Calculated properties

| compound | system | method | remark | result |
|---|---|---|---|---|
| the gas-phase reaction GaCl2(NEtMe) → GaCl2 + NEtMe | - | a collision-limit estimate on r2SCAN-D4//PBE0-D3(BJ) | not checked against measurements | upper limit of log10 k∞ (k∞ in s⁻¹) at 200 °C -11.4; upper limit of log10 k∞ (k∞ in s⁻¹) at 300 °C -6.0; upper limit of log10 k∞ (k∞ in s⁻¹) at 400 °C -2.2 |
| gas-phase reaction AuCl(SMe2) → AuCl + Me2S | - | a collision-limit estimate on ωB97M-V//PBE0-D3(BJ) | not checked against measurements | upper limit of log10 k∞ (k∞ in s⁻¹) at 200 °C -4.6; upper limit of log10 k∞ (k∞ in s⁻¹) at 300 °C -0.7; upper limit of log10 k∞ (k∞ in s⁻¹) at 400 °C 2.0 |
| the gas-phase reaction TaCl5(AsH3) → TaCl5 + AsH3 | - | a collision-limit estimate on CCSD(T)//PBE0-D3(BJ) | not checked against measurements | upper limit of log10 k∞ (k∞ in s⁻¹) at 200 °C 12.7 |
| gas-phase reaction Si(SiMe3)(OMe)3 → Si(OMe)3 + SiMe3 | - | a collision-limit estimate on r2SCAN-D4//PBE0-D3(BJ) | not checked against measurements | upper limit of log10 k∞ (k∞ in s⁻¹) at 200 °C -15.2; upper limit of log10 k∞ (k∞ in s⁻¹) at 300 °C -9.2; upper limit of log10 k∞ (k∞ in s⁻¹) at 400 °C -4.9 |
| the gas-phase reaction Ir(C5Me5)(chd) → Ir(C5Me5) + chd | chd: 1,3-cyclohexadiene | a collision-limit estimate on ωB97M-V//PBE0-D3(BJ) | not checked against measurements | upper limit of log10 k∞ (k∞ in s⁻¹) at 200 °C -28.1; upper limit of log10 k∞ (k∞ in s⁻¹) at 300 °C -19.4; upper limit of log10 k∞ (k∞ in s⁻¹) at 400 °C -13.3 |
| gas-phase reaction [Ga(OSiMe3)3]2 → 2 Ga(OSiMe3)3 | - | a collision-limit estimate on ωB97M-V//PBE0-D3(BJ) | not checked against measurements | upper limit of log10 k∞ (k∞ in s⁻¹) at 200 °C -5.2; upper limit of log10 k∞ (k∞ in s⁻¹) at 300 °C -0.4; upper limit of log10 k∞ (k∞ in s⁻¹) at 400 °C 2.9 |
| gas-phase reaction GaCl3(thf) → GaCl3 + THF | thf: tetrahydrofuran | a collision-limit estimate on r2SCAN-D4//PBE0-D3(BJ) | not checked against measurements | upper limit of log10 k∞ (k∞ in s⁻¹) at 200 °C 5.4; upper limit of log10 k∞ (k∞ in s⁻¹) at 300 °C 7.7; upper limit of log10 k∞ (k∞ in s⁻¹) at 400 °C 9.2 |
| the gas-phase reaction BMe2(OiPr) → BMe2 + OiPr | - | a collision-limit estimate on ωB97M-V//PBE0-D3(BJ) | not checked against measurements | upper limit of log10 k∞ (k∞ in s⁻¹) at 200 °C -43.9; upper limit of log10 k∞ (k∞ in s⁻¹) at 300 °C -32.7; upper limit of log10 k∞ (k∞ in s⁻¹) at 400 °C -24.9 |